## reaction Ru(acac)2(CO)2* → Ru(acac)2(CO)* + CO* on Ru(0001) precovered with 12.6 Si per nm², 1.59 nm² cell, acac: acetylacetonate
r2SCAN+rVV10//rev-vdW-DF2 results
remark: the same calculation in rev-vdW-DF2 missed its lab check on clean surfaces' barriers; the layer has a lower arrangement that the search missed; the search may have missed a lower arrangement of the layer; DFT didn't follow the whole path
energy of the transition state relative to the gas-phase reactant: -0.28 eV

## reaction Mo(CH2CHCH2)Cp(CO)2* → Mo(cyclo[CCHCHCHCH])(CH2CHCH2)(CO)2* + H* on Mo(110) precovered with 11.4 H per nm², 1.75 nm² cell
optB88-vdW//rev-vdW-DF2 results
remark: the same calculation in rev-vdW-DF2 missed its lab check on clean surfaces' barriers
energy of the transition state relative to the gas-phase reactant: -1.20 eV
energy of the transition state less that on the clean surface, both relative to the gas: 2.60 eV

## reaction Al(acac)(CH3)2* → Al(acac)(CH3)* + CH3* on Rh(111), acac: acetylacetonate
rev-vdW-DF2 results
remark: this method missed its lab check
energy of the transition state relative to the gas-phase reactant: -2.17 eV

## elementary step SiBr₃CH₃* + * → SiBr₂CH₃* + Br* on TaSi₂(101̄2) with Si termination
RPBE//rev-vdW-DF2 results
energy of the transition state relative to the gas-phase reactant: 0.93 eV

## reaction Al(CH3CH(CH2)CH3)2(CH2CHCH2)* → Al(CH3CH(CH2)CH3)(CH2CHCH2)* + CH3CH(CH2)CH3* on Al/Co-terminated CoAl(110)
optB88-vdW//rev-vdW-DF2 results
remark: the same calculation in rev-vdW-DF2 missed its lab check
energy of the transition state relative to the gas-phase reactant: -2.62 eV

## the reaction SiH3Cl* → SiH2Cl* + H* on Si-terminated tetragonal MoSi2(112) precovered with 16.9 Si per nm², 1.24 nm² cell
rev-vdW-DF2 results
remark: this method missed its lab check on clean surfaces' barriers; the layer has a lower arrangement that the search missed; the surface itself rearranges; counts from the reactant's rearranged layer
energy of the transition state relative to the gas-phase reactant: -0.02 eV
energy of the transition state less that on the clean surface, both relative to the gas: -0.01 eV

## the reaction AlH2Br* → AlH2* + Br* on Al-terminated γ-TiAl(110)
rev-vdW-DF2 results
remark: this method missed its lab check
energy of the transition state relative to the gas-phase reactant: -1.68 eV

## the reaction TiCpCl3* → Ti(cyclo[CCHCHCHCH])Cl3* + H* on Si-terminated C54-TiSi2(111) precovered with 8.8 Cl per nm², 1.36 nm² cell
RPBE//rev-vdW-DF2 results
remark: the barrier may be too high, as the path starts above the reactants' lowest state; the surface itself rearranges; counts from the reactant's rearranged layer; the top may be too high, as its layer is in a higher form than the reactant's; the search may have missed a lower arrangement of the layer; may include a further rebuilding of the surface
energy of the transition state relative to the gas-phase reactant: 3.88 eV
energy of the transition state less that on the clean surface, both relative to the gas: 2.16 eV

## reaction Ru(acac)3* → Ru(CH3C(O)CC(CH3)O)(acac)2* + H* on Ru/Si-terminated CsCl-type RuSi(110), acac: acetylacetonate
RPBE//rev-vdW-DF2 results
remark: the barrier may be too low, as DFT didn't follow the whole path
energy of the transition state relative to the gas-phase reactant: 2.95 eV

## the reaction Si2H6* → 2 SiH3* on Cu(111)
r2SCAN+rVV10//rev-vdW-DF2 results
remark: the same calculation in rev-vdW-DF2 missed its lab check; it probably has a faster way to split
energy of the transition state relative to the gas-phase reactant: -1.43 eV

## cleavage of iodine from surface-bound SiCl₂I₂, with SiCl₂I and I both staying adsorbed, on tetragonal WSi₂(112) terminated by silicon
rev-vdW-DF2 results
remark: this method missed its lab check
energy of the transition state relative to the gas-phase reactant: -1.63 eV

## loss of one F atom from adsorbed SiF(CH₃)₃ to the Ir(111) surface, leaving Si(CH₃)₃* and F*
RPBE//rev-vdW-DF2 results
energy of the transition state relative to the gas-phase reactant: 1.99 eV